{"formula": "NbC", "sg": "Fm-3m", "case": "N migration by the interstitial mechanism", "xc": "r2SCAN + harmonic transition-state theory", "remark": "not checked against measurements; the barrier differs much at the rougher settings that chose the path; most of the impurity would be trapped at vacancies, so a measured diffusivity would be lower", "base-10 logarithm of the diffusivity D (m²/s) at 100 °C": -21.3, "base-10 logarithm of the diffusivity D (m²/s) at 400 °C": -15.2, "base-10 logarithm of the diffusivity D (m²/s) at 800 °C": -12.4, "Arrhenius activation energy Ea of diffusion at 400 °C [eV]": 1.01, "log10 of the diffusion pre-exponential factor D0 (m²/s) at 400 °C": -7.6}
{"formula": "TiAlN2", "sg": "I4_1/amd, tetragonal", "case": "B diffusing interstitially, kick-out of N by B, fastest direction, within the (001) plane", "xc": "r2SCAN+rVV10 + harmonic transition-state theory on rescaled r2SCAN geometries and vibrations", "remark": "not checked against measurements; most of the impurity would be trapped at vacancies, so a measured diffusivity would be lower", "base-10 logarithm of the diffusivity D (m²/s) at 100 °C": -16.2, "base-10 logarithm of the diffusivity D (m²/s) at 400 °C": -12.2, "base-10 logarithm of the diffusivity D (m²/s) at 800 °C": -10.2, "Arrhenius activation energy Ea of diffusion at 400 °C [eV]": 0.68, "log10 of the diffusion pre-exponential factor D0 (m²/s) at 400 °C": -7.1}